{"compound": "La2InSbO7", "space_group": "Imma, orthorhombic", "method": "r2SCAN", "energy separation between the two highest valence bands [eV]": 0.37}
{"compound": "AgGaSiS4", "space_group": "I-4, tetragonal", "method": "r2SCAN", "energy separation between the two highest valence bands [eV]": 0.33}
{"compound": "C12H13B2N", "space_group": "P-1", "method": "r²SCAN+rVV10", "energy separation between the two highest valence bands [eV]": 0.33}
{"compound": "C30H22N6", "space_group": "P-1, triclinic", "method": "r²SCAN+rVV10", "energy separation between the two highest valence bands [eV]": 0.96}